First-principles data

Zn2CdHgS3Se (space group Pm) was studied in SevenNet-l3i5 (machine-learned potential), where its ΔH$_f$ equals -0.57 eV/atom.

Within DFT (PBEsol), InGa$_3$N$_3$As (space group Cm) is found to have a ΔH$_f$ of -0.21 eV/atom.

BaMgSbH (space group P3m1) was studied in r2SCAN meta-GGA, where its ΔH$_f$ equals -0.91 eV/atom.

Within r2SCAN-L, Pb$_6$S$_5$Te (space group C2/m) (remark: doubtful: it includes the strain energy of another functional's geometry) is found to have a ΔH$_f$ of -0.65 eV/atom.